Calculated properties

amorphous InGaZnO4 of low density (5.53 g/cm³), Ga atom (bonded to 4 O; 3.51 Å from the defect) at an O vacancy (charge 0; the missing O was bonded to 1 In, 1 Ga and 2 Zn; nearest metals Ga at 1.6 Å, Zn at 1.8 Å, In at 2.2 Å, Zn at 2.6 Å and Ga at 3.5 Å) by DFT-r2SCAN (remark: such values missed their lab check; a learned potential made the glass) → ⁷¹Ga quadrupole coupling constant (C_Q) -7.5 MHz, quadrupolar asymmetry parameter ηQ 0.66